Pb$_2$CdI$_6$ [P$\bar{3}$1m, trigonal], 2D sheet, 1 layer / HSE06+D3 / computed bandgap 3.38 eV
InGaAl3P5 [Imm2], (100) surface, 7.8 Å film / optPBE-vdW / electron affinity 4.32 eV
NbPt$_{12}$Zn$_3$ [P4/mmm, tetragonal] / r2SCAN+SOC / N(E) within ~0.4 eV of E$_F$ 0.644 states/eV per atom
PNO [Cc, monoclinic], $\mathrm{S_{O}}$, 1 in 12 / DFT (LDA) (remark: doubtful: it includes the strain energy of another functional's geometry) / energy of substitution 3.68 eV
Li$_2$AlGaSe$_4$ [Pc, monoclinic] / DFT-PBEsol / mean bond length at the Se site for 4-fold coordination 2.476 Å
TiNiCu$_2$, thin film exposing the (001) face, about 10 Å thick ({001} on the underlying tetragonal axes) / DFT (r2SCAN) / N(E) within ~0.2 eV of E$_F$ 0.681 states/eV per atom
NaMnSi$_2$O$_6$ pyroxene, $\mathrm{Ni_{Mn}}$, 1 in 4 / optPBE-vdW (remark: doubtful: it includes the strain energy of another functional's geometry) / energy of substitution 2.26 eV
Al$_4$Zr$_2$C$_5$ [C2/m, monoclinic], $\mathrm{S_{C}}$ (next to 6 Zr), 1 in 15 / DFT (r2SCAN) / lattice parameter a 5.839 Å / lattice parameter b 3.371 Å / unit-cell edge length c 13.93 Å / average of the 6 shortest interatomic distances from the doping site 2.536 Å / ΔV/V (per-atom volumes) 2.579 %